Calculated properties

| formula | space group | case | method | E_f [eV] |
|---|---|---|---|---|
| orthorhombic VCu3S2Te2 | Cmm2, No. 35 | neutral copper on the sulfur site, 32-atom host supercell, chemical potentials taken from the elemental phases | r2SCAN+D3(BJ) | 4.42 |